Simulation summary

1. the first transition state in the aqueous cleavage of the Si-N bond of Si(NHSiH3)F2-NHSiH3 (a cluster model of silicon nitride) by H3PO4 with H3O⁺, 3 further explicit waters, etchant at 1 mol/L, its parts already together, associative path; at this point: Si-O forms: ωB97M-V/SMD//B3LYP-D4 Si-N WBO (bond to leaving group) 0.89, IAO partial charge of the central Si 1.97 e, intrinsic atomic orbital (IAO) charge of the departing nitrogen -1.19 e, Wiberg index for the partially formed Si-O bond 0.10
2. the first transition state in the aqueous cleavage of the Si-N bond of Si(OSi(OH)3)(OH)2-NHSiH3 (a cluster model of nitride with silica on it) by HF2⁻ with NH4⁺, 3 further explicit waters, etchant at 1 mol/L, its parts already together, associative path; at this point: Si-F forms: ωB97M-V/SMD//B3LYP-D4 Si-N WBO (bond to leaving group) 0.51, IAO partial charge of the central Si 1.90 e, intrinsic atomic orbital (IAO) charge of the departing nitrogen -0.96 e, Wiberg index for the partially formed Si-F bond 0.16
3. first transition state for cleavage of the Si-N bond in the silicon nitride cluster model Si(OH)₃-NHSiH₃ by aqueous HF₂⁻, no further explicit waters, etchant at 1 mol/L, associative path; at this point: Si-F forms: ωB97M-V/SMD//B3LYP-D4 Si-N WBO (bond to leaving group) 0.75, IAO partial charge of the central Si 1.86 e, intrinsic atomic orbital (IAO) charge of the departing nitrogen -1.20 e, Wiberg index for the partially formed Si-F bond 0.25
4. fifth transition state in the aqueous cleavage of the Si-N bond of Si(NHSiH3)(NH2)2-NH2 (a cluster model of silicon nitride) by two HF, 3 further explicit waters, etchant at 1 mol/L, its parts already together, associative path; at this point: Si-N breaks: ωB97M-V/SMD//B3LYP-D4 Si-N WBO (bond to leaving group) 0.11, IAO partial charge of the central Si 1.81 e, intrinsic atomic orbital (IAO) charge of the departing nitrogen -0.84 e
5. fourth intermediate in the aqueous cleavage of the Si-N bond of Si(CH3)(NH2)2-NHSiH3 (a cluster model of SiCN) by water (helped by NH3), 3 further explicit waters, etchant at 1 mol/L, associative path; at this point: adduct: ωB97M-V/SMD//B3LYP-D4 Si-N WBO (bond to leaving group) 0.39, IAO partial charge of the central Si 1.65 e, intrinsic atomic orbital (IAO) charge of the departing nitrogen -0.95 e, Wiberg bond index (WBI) for the new Si-O bond 0.89
6. third transition state (TS3) in the aqueous hydrolysis of the Si-N bond of the SiF₃-N(SiH₃)₂ cluster model of silicon nitride, 4 further explicit waters, in pure water, associative path; at this point: H transfer: ωB97M-V/SMD//B3LYP-D4 Si-N WBO (bond to leaving group) 0.58, IAO partial charge of the central Si 1.96 e, intrinsic atomic orbital (IAO) charge of the departing nitrogen -1.22 e
7. first intermediate on the Si–N cleavage pathway for H₂PO₄⁻ attack on the SiN_x model cluster Si(OH)₂F-NHSiH₃ in water, 3 further explicit waters, etchant at 1 mol/L, associative path; at this point: adduct: ωB97M-V/SMD//B3LYP-D4 Si-N WBO (bond to leaving group) 0.76, IAO partial charge of the central Si 1.87 e, intrinsic atomic orbital (IAO) charge of the departing nitrogen -1.19 e
8. the second intermediate in the aqueous cleavage of the Si-N bond of Si(NHSiH3)F2-NHSiH3 (a cluster model of silicon nitride) by OH⁻ with N(CH3)4⁺, 3 further explicit waters, etchant at 1 mol/L, its parts already together, associative path; at this point: adduct: ωB97M-V/SMD//B3LYP-D4 Si-N WBO (bond to leaving group) 0.40, IAO partial charge of the central Si 1.88 e, intrinsic atomic orbital (IAO) charge of the departing nitrogen -0.95 e, Wiberg bond index (WBI) for the new Si-O bond 0.79
9. second transition state for H₃PO₄-assisted hydrolysis of the Si–N bond in the SiBN cluster model SiF₃-NHBH₂ in aqueous solution, 3 further explicit waters, etchant at 1 mol/L, associative path; at this point: H transfer: ωB97M-V/SMD//B3LYP-D4 Si-N WBO (bond to leaving group) 0.69, IAO partial charge of the central Si 1.99 e, intrinsic atomic orbital (IAO) charge of the departing nitrogen -0.97 e
10. second transition state for Si-N bond cleavage in the silicon nitride cluster model Si(NH₂)₃-NH₂ by H₃PO₄ in water, no further explicit waters, etchant at 1 mol/L, associative path; at this point: Si-N breaks: ωB97M-V/SMD//B3LYP-D4 Si-N WBO (bond to leaving group) 0.05, IAO partial charge of the central Si 1.83 e, intrinsic atomic orbital (IAO) charge of the departing nitrogen -0.88 e
11. the second transition state in the aqueous cleavage of the Si-N bond of SiF3-N(CH3)SiH3 (a cluster model of SiCN) by acid hydrolysis with H3O⁺, 3 further explicit waters, etchant at 1 mol/L, associative path; at this point: H transfer: ωB97M-V/SMD//B3LYP-D4 Si-N WBO (bond to leaving group) 0.64, IAO partial charge of the central Si 2.01 e, intrinsic atomic orbital (IAO) charge of the departing nitrogen -0.94 e
12. the sixth transition state in the aqueous cleavage of the Si-N bond of Si(NH2)2(OH)-NHSiH3 (a cluster model of silicon nitride) by acid hydrolysis with H3O⁺, 6 further explicit waters, etchant at 1 mol/L, associative path; at this point: Si-N breaks: ωB97M-V/SMD//B3LYP-D4 Si-N WBO (bond to leaving group) 0.22, IAO partial charge of the central Si 1.80 e, intrinsic atomic orbital (IAO) charge of the departing nitrogen -0.97 e
13. first transition state for cleavage of the Si-N bond in the silicon nitride cluster model Si(NH₂)₂(OH)-NHSiH₃ by aqueous HF₂⁻, no further explicit waters, etchant at 1 mol/L, associative path; at this point: Si-F forms: ωB97M-V/SMD//B3LYP-D4 Si-N WBO (bond to leaving group) 0.74, IAO partial charge of the central Si 1.81 e, intrinsic atomic orbital (IAO) charge of the departing nitrogen -1.21 e, Wiberg index for the partially formed Si-F bond 0.16
14. TS2 of aqueous H₃PO₄/H₃O⁺ etching of the Si-N bond in Si(OH)₂F-NHSiH₃, a silicon nitride cluster, 3 further explicit waters, etchant at 1 mol/L, its parts already together, associative path; at this point: Si-N breaks and 2 H transfers: ωB97M-V/SMD//B3LYP-D4 Si-N WBO (bond to leaving group) 0.20, IAO partial charge of the central Si 1.97 e, intrinsic atomic orbital (IAO) charge of the departing nitrogen -0.99 e
15. SiCN model cluster SiF₃-N(CH₃)SiH₃ at the third transition state of its silicon–nitrogen bond cleavage by H₃PO₄ in aqueous medium, 3 further explicit waters, etchant at 1 mol/L, associative path; at this point: Si-O forms: ωB97M-V/SMD//B3LYP-D4 Si-N WBO (bond to leaving group) 0.48, IAO partial charge of the central Si 1.99 e, intrinsic atomic orbital (IAO) charge of the departing nitrogen -0.80 e, Wiberg index for the partially formed Si-O bond 0.06
16. first transition state in the aqueous cleavage of the Si-N bond of Si(NH2)(OH)2-NHSiH3 (a cluster model of silicon nitride) by HO2⁻ (keeping its O-O bond), 3 further explicit waters, etchant at 1 mol/L, associative path; at this point: Si-O forms: ωB97M-V/SMD//B3LYP-D4 Si-N WBO (bond to leaving group) 0.73, IAO partial charge of the central Si 1.81 e, intrinsic atomic orbital (IAO) charge of the departing nitrogen -1.19 e, Wiberg index for the partially formed Si-O bond 0.16
17. the intermediate in the aqueous cleavage of the Si-N bond of Si(NHSiH3)(NH2)2-NH2 (a cluster model of silicon nitride) by F⁻ with NH4⁺, 3 further explicit waters, etchant at 1 mol/L, its parts already together, associative path; at this point: adduct: ωB97M-V/SMD//B3LYP-D4 Si-N WBO (bond to leaving group) 0.42, IAO partial charge of the central Si 1.76 e, intrinsic atomic orbital (IAO) charge of the departing nitrogen -0.78 e, Wiberg bond index (WBI) for the new Si-F bond 0.47
18. fourth intermediate in the aqueous cleavage of the Si-N bond of Si(NH2)2(OH)-N(SiH3)2 (a cluster model of silicon nitride) by HF with HCl, 3 further explicit waters, etchant at 1 mol/L, its parts already together, associative path; at this point: adduct: ωB97M-V/SMD//B3LYP-D4 Si-N WBO (bond to leaving group) 0.61, IAO partial charge of the central Si 1.78 e, intrinsic atomic orbital (IAO) charge of the departing nitrogen -1.32 e, Wiberg bond index (WBI) for the new Si-F bond 0.45
19. the second transition state in the aqueous cleavage of the Si-N bond of SiH(OH)2-NHSiH3 (a cluster model of silicon nitride) by HF2⁻ with NH4⁺, 3 further explicit waters, etchant at 1 mol/L, its parts already together, associative path; at this point: H transfer: ωB97M-V/SMD//B3LYP-D4 Si-N WBO (bond to leaving group) 0.60, IAO partial charge of the central Si 1.62 e, intrinsic atomic orbital (IAO) charge of the departing nitrogen -1.08 e
20. SiF₃-NHSiH₃ (silicon nitride cluster model) + H₃PO₄ in water at the first intermediate of Si-N cleavage, no further explicit waters, etchant at 1 mol/L, associative path; at this point: adduct: ωB97M-V/SMD//B3LYP-D4 Si-N WBO (bond to leaving group) 0.81, IAO partial charge of the central Si 1.98 e, intrinsic atomic orbital (IAO) charge of the departing nitrogen -1.20 e, Wiberg bond index (WBI) for the new Si-O bond 0.38
21. third transition state for Si–N bond cleavage by aqueous HF₂⁻ in the silicon nitride cluster model SiF₃-NHSiH₃, 1 further explicit water, etchant at 1 mol/L, associative path; at this point: Si-N breaks: ωB97M-V/SMD//B3LYP-D4 Si-N WBO (bond to leaving group) 0.03, IAO partial charge of the central Si 2.05 e, intrinsic atomic orbital (IAO) charge of the departing nitrogen -1.03 e
22. the sixth intermediate in the aqueous cleavage of the Si-N bond of Si(NH2)2(OH)-NHSiH3 (a cluster model of silicon nitride) by HF, 2 further explicit waters, etchant at 1 mol/L, associative path; at this point: adduct: ωB97M-V/SMD//B3LYP-D4 Si-N WBO (bond to leaving group) 0.40, IAO partial charge of the central Si 1.80 e, intrinsic atomic orbital (IAO) charge of the departing nitrogen -0.93 e, Wiberg bond index (WBI) for the new Si-F bond 0.47
23. the first transition state in the aqueous cleavage of the Si-N bond of Si(NHSiH3)2(NH2)-NH2 (a cluster model of silicon nitride) by HF with H3PO4, 3 further explicit waters, etchant at 1 mol/L, its parts already together, associative path; at this point: Si-F forms: ωB97M-V/SMD//B3LYP-D4 Si-N WBO (bond to leaving group) 0.61, IAO partial charge of the central Si 1.80 e, intrinsic atomic orbital (IAO) charge of the departing nitrogen -0.80 e, Wiberg index for the partially formed Si-F bond 0.07
24. third TS in the aqueous-phase cleavage of the Si-N bond of SiF₃-NHSiH₃ (a cluster model of silicon nitride) by F⁻ ion, 6 further explicit waters, etchant at 1 mol/L, associative path; at this point: H transfer: ωB97M-V/SMD//B3LYP-D4 Si-N WBO (bond to leaving group) 0.52, IAO partial charge of the central Si 1.95 e, intrinsic atomic orbital (IAO) charge of the departing nitrogen -1.05 e
25. the second intermediate in the aqueous cleavage of the Si-N bond of SiF3-N(SiH3)2 (a cluster model of silicon nitride) by acid hydrolysis with H3O⁺, 6 further explicit waters, etchant at 1 mol/L, associative path; at this point: adduct: ωB97M-V/SMD//B3LYP-D4 Si-N WBO (bond to leaving group) 0.74, IAO partial charge of the central Si 1.94 e, intrinsic atomic orbital (IAO) charge of the departing nitrogen -1.33 e, Wiberg bond index (WBI) for the new Si-O bond 0.69
26. first intermediate in the dissolution of SiCN in water, hydrolysing the Si-N bond of the cluster model SiF₃-N(CH₃)₂, 3 further explicit waters, in pure water, associative path; at this point: adduct: ωB97M-V/SMD//B3LYP-D4 Si-N WBO (bond to leaving group) 0.73, IAO partial charge of the central Si 1.97 e, intrinsic atomic orbital (IAO) charge of the departing nitrogen -0.71 e, Wiberg bond index (WBI) for the new Si-O bond 0.54
27. second intermediate species in Si–N bond rupture through attack of H₂PO₄⁻ on Si(NH₂)₂(OH)-N(SiH₃)₂ (a molecular model of silicon nitride) in aqueous medium, 3 further explicit waters, etchant at 1 mol/L, associative path; at this point: adduct: ωB97M-V/SMD//B3LYP-D4 Si-N WBO (bond to leaving group) 0.66, IAO partial charge of the central Si 1.75 e, intrinsic atomic orbital (IAO) charge of the departing nitrogen -1.34 e
28. the second transition state in the aqueous cleavage of the Si-N bond of Si(NHSiH3)2(NH2)-NHSiH3 (a cluster model of silicon nitride) by HF with HCl, 3 further explicit waters, etchant at 1 mol/L, its parts already together, associative path; at this point: H transfer: ωB97M-V/SMD//B3LYP-D4 Si-N WBO (bond to leaving group) 0.78, IAO partial charge of the central Si 1.75 e, intrinsic atomic orbital (IAO) charge of the departing nitrogen -1.18 e
29. third transition state of H₃PO₄-aided water attack on the silicon nitride model cluster SiF₃-NHSiF₃ in aqueous solution (Si–N cleavage pathway), 3 further explicit waters, etchant at 1 mol/L, associative path; at this point: 2 H transfers: ωB97M-V/SMD//B3LYP-D4 Si-N WBO (bond to leaving group) 0.56, IAO partial charge of the central Si 1.91 e, intrinsic atomic orbital (IAO) charge of the departing nitrogen -1.18 e
30. the first transition state in the aqueous cleavage of the Si-N bond of Si(NHSiH3)(NH2)2-NH2 (a cluster model of silicon nitride) by acid hydrolysis with H3O⁺, 3 further explicit waters, etchant at 1 mol/L, associative path; at this point: Si-O forms: ωB97M-V/SMD//B3LYP-D4 Si-N WBO (bond to leaving group) 0.80, intrinsic atomic orbital (IAO) charge of the departing nitrogen -1.00 e
31. the third intermediate in the aqueous cleavage of the Si-N bond of Si(NHSiH3)2(NH2)-NHSiH3 (a cluster model of silicon nitride) by acid hydrolysis with H3O⁺, 3 further explicit waters, etchant at 1 mol/L, associative path; at this point: adduct: ωB97M-V/SMD//B3LYP-D4 Si-N WBO (bond to leaving group) 0.72, intrinsic atomic orbital (IAO) charge of the departing nitrogen -1.17 e
32. fifth transition state in the aqueous cleavage of the Si-N bond of Si(NH2)2(OH)-NHSiH3 (a cluster model of silicon nitride) by OH⁻, 4 further explicit waters, etchant at 1 mol/L, associative path; at this point: H transfer: ωB97M-V/SMD//B3LYP-D4 Si-N WBO (bond to leaving group) 0.34, IAO partial charge of the central Si 1.74 e, intrinsic atomic orbital (IAO) charge of the departing nitrogen -0.94 e